Within DFT-PBEsol, Fe4Co3PtNi2 (010) (space group Amm2, no. 38) (film thickness 3.6 Å) is found to have a DOS near EF (about ±0.2 eV) of 1.327 states/eV per atom, a spin polarization around the Fermi energy of -68.73 % and a max. atomic spin moment ms of 2.947 Bohr magnetons.
Within HISS, the (110) surface of MgZr2Ti (space group P4/mmm) (8.5 Å film) is found to have a DOS near EF (about ±0.2 eV) of 0.709 states/eV per atom.